Calculated properties

[DFT-r2SCAN] Ni6IrZn (space group P4/mmm): mean Bader charge (Ni) = 0.04 e, mean Bader charge (Ir) = -0.51 e, mean Bader charge (Zn) = 0.29 e
[DFT-r2SCAN] Y2ZnAl3 (space group Fmmm): mean Bader charge (Y) = 1.49 e, mean Bader charge (Zn) = -1.42 e, mean Bader charge (Al) = -0.52 e
[DFT-r2SCAN] CFe2ScSi2Zr (space group Cm): mean Bader charge (Sc) = 1.62 e, mean Bader charge (Zr) = 1.70 e, mean Bader charge (Fe) = -0.29 e, mean Bader charge (Si) = -0.63 e, mean Bader charge (C) = -1.48 e
[r2SCAN+rVV10] C3H8S2 (space group P21/c): mean Bader charge (C) = -0.17 e, mean Bader charge (H) = 0.07 e, mean Bader charge (S) = -0.01 e